DFT results

[HSE06 with spin-orbit coupling] CsBaBi [No. 216]: minimum direct gap minus fundamental gap from HSE06 with spin-orbit coupling = 0.02 eV, spin–orbit lowering of the HSE06 gap E_g = 0.44 eV
[HSE06 with spin-orbit coupling] tetragonal thallium indium diselenide [No. 140]: minimum direct gap minus fundamental gap from HSE06 with spin-orbit coupling = 0.00 eV, spin–orbit lowering of the HSE06 gap E_g = 0.21 eV
[HSE06 with spin-orbit coupling] Cu2GaAlS4 [No. 82]: minimum direct gap minus fundamental gap from HSE06 with spin-orbit coupling = 0.00 eV, spin–orbit lowering of the HSE06 gap E_g = 0.01 eV
[HSE06 with spin-orbit coupling] olivine-type CaYGaO4 [Pnma]: minimum direct gap minus fundamental gap from HSE06 with spin-orbit coupling = 0.00 eV, spin–orbit lowering of the HSE06 gap E_g = 0.02 eV
[HSE06 with spin-orbit coupling] In2GeSe [No. 115]: minimum direct gap minus fundamental gap from HSE06 with spin-orbit coupling = 0.00 eV, spin–orbit lowering of the HSE06 gap E_g = 0.06 eV
[HSE06 with spin-orbit coupling] Cu2MgIn2S5 [No. 20]: minimum direct gap minus fundamental gap from HSE06 with spin-orbit coupling = 0.00 eV, spin–orbit lowering of the HSE06 gap E_g = 0.01 eV
[HSE06 with spin-orbit coupling] Bi2O3 [P-421c]: minimum direct gap minus fundamental gap from HSE06 with spin-orbit coupling = 0.00 eV, spin–orbit lowering of the HSE06 gap E_g = 0.14 eV
[HSE06 with spin-orbit coupling] TlSe-type In0.5Ga0.5Se [No. 140]: minimum direct gap minus fundamental gap from HSE06 with spin-orbit coupling = 0.06 eV, spin–orbit lowering of the HSE06 gap E_g = 0.02 eV
[HSE06 with spin-orbit coupling] Bi2Sb2S3 [No. 166]: minimum direct gap minus fundamental gap from HSE06 with spin-orbit coupling = 0.01 eV, spin–orbit lowering of the HSE06 gap E_g = -0.16 eV, E_g (HSE06, no SOC) = 0.00 eV
[HSE06 with spin-orbit coupling] Mg2SnSiAs4 [No. 82]: minimum direct gap minus fundamental gap from HSE06 with spin-orbit coupling = 0.00 eV, spin–orbit lowering of the HSE06 gap E_g = 0.08 eV
[HSE06 with spin-orbit coupling] SrAgAs [No. 194]: minimum direct gap minus fundamental gap from HSE06 with spin-orbit coupling = 0.00 eV, spin–orbit lowering of the HSE06 gap E_g = 0.07 eV
[HSE06 with spin-orbit coupling] PdAuO2 [No. 12]: minimum direct gap minus fundamental gap from HSE06 with spin-orbit coupling = 0.45 eV, spin–orbit lowering of the HSE06 gap E_g = 0.09 eV
[HSE06 with spin-orbit coupling] CuCdAlS3 [No. 20]: minimum direct gap minus fundamental gap from HSE06 with spin-orbit coupling = 0.01 eV, spin–orbit lowering of the HSE06 gap E_g = 0.01 eV
[HSE06 with spin-orbit coupling] Tl2SnSb2Se6 [P-3]: minimum direct gap minus fundamental gap from HSE06 with spin-orbit coupling = 0.25 eV, spin–orbit lowering of the HSE06 gap E_g = 0.04 eV
[HSE06 with spin-orbit coupling] Cs3Ag3As2 [No. 166]: minimum direct gap minus fundamental gap from HSE06 with spin-orbit coupling = 0.10 eV, spin–orbit lowering of the HSE06 gap E_g = 0.01 eV